First-principles data

C4O2N4S2 [C2/m] by r2SCAN+D4 → total magnetic moment per atom 0.00 μB per atom
MnCrSe2Br [Pnma] by DFT (r2SCAN) → maximum magnetic moment on an individual atom 4.39 μB, saturation magnetic polarisation Js 0.82 T, energy advantage of parallel spin alignment over the best alternative arrangement 2 meV per magnetic atom
Mn2WMoO6 [P1] by r2SCAN+U → enthalpy of formation -2.03 eV/atom
Ti3Ni7Al5 [R3m] by DFT-PBE → enthalpy of formation -0.58 eV/atom
RbCa(O2)3 [Pm-3] by DFT (r2SCAN) (remark: the magnetic order is undecided) → maximum magnetic moment on an individual atom 0.31 μB, saturation magnetic polarisation Js 0.00 T, energy advantage of parallel spin alignment over the best alternative arrangement -6 meV per magnetic atom
ordered Cd0.2Zn0.8Te [I-4] by HSEsol → enthalpy of formation -0.57 eV/atom
RbBaI3 [R-3] by hybrid DFT (HSE06) → calculated band-gap energy 5.07 eV
Tl2MnO3 [P1] by r2SCAN+U → volume per atom 18.6 Å³/atom